Computed values

When a neutral Si vacancy (site 2 of 3) in Si [C2/m] (54-atom cell, from the pure elements) is calculated with AM05 (remark: doubtful: it includes the strain energy of another functional's geometry), the formation energy is 3.56 eV.
When a neutral $\mathrm{Ta_{Mo}}$ center in Mo1 Nb1 P3 Ta1 [Amm2] (30-atom cell, from the pure elements) is calculated with HSE06 (remark: doubtful: it includes the strain energy of another functional's geometry), the formation energy is -0.65 eV.
We ran PBEsol on a neutral $\mathrm{V_{Co}}$ center (site 2 of 2) in Co4 O8 Sr1 [R$\bar{3}$m] (26-atom cell, from the pure elements) and found that its formation energy is 4.96 eV.
When a neutral $\mathrm{Sn_{S}}$ center (site 1 of 5) in Mo3 S5 Se3 Sn1 [P3m1] (36-atom cell, from the pure elements) is calculated with LDA (remark: doubtful: it includes the strain energy of another functional's geometry), the formation energy is 2.95 eV.
We ran r2SCAN on a neutral $\mathrm{V_{S}}$ center in ordered YSe$_{0.75}$S$_{0.25}$ [Pm$\bar{3}$m] (32-atom cell, from the pure elements) and found that its formation energy is 4.45 eV.
We ran r2SCAN+rVV10 on a neutral $\mathrm{Se_{i}}$ center in Pb5 S3 Se1 Te1 [Imm2] (30-atom cell, from the pure elements) and found that its formation energy is 1.20 eV.
We ran PET-OMAD-S (machine-learned potential) on a neutral $\mathrm{As_{Te}}$ center (site 1 of 2) in As1 Te2 Tl1 [R3m] (28-atom cell, from the pure elements) and found that its formation energy is 0.47 eV.
When a neutral $\mathrm{N_{i}}$ center in Ir3 Ti5 [P6$_{3}$/mcm] (32-atom cell, from the pure elements) is calculated with PBEsol, the formation energy is -3.74 eV.
We ran PET-OMat-S (machine-learned potential) on a neutral Te vacancy (site 1 of 2) in Zn4SeTe3 [Pmm2] (32-atom cell, from the pure elements) and found that its formation energy is 2.87 eV.
We ran r2SCAN on a neutral $\mathrm{H_{i}}$ center in Al6 Cu1 Ni4 Rh1 [Amm2] (24-atom cell, from the pure elements) and found that its formation energy is 0.83 eV.
When a neutral $\mathrm{Te_{i}}$ center in ordered Hg$_{0.4}$Zn$_{0.6}$Te [Cm] (30-atom cell, from the pure elements) is calculated with PBEsol, the formation energy is 1.79 eV.
We ran HSE06 on a neutral $\mathrm{Mg_{Zr}}$ center (site 2 of 2) in Mg1 Zr3 [Pmmn] (32-atom cell, Mg-rich) (remark: doubtful: it includes the strain energy of another functional's geometry) and found that its formation energy is 0.48 eV.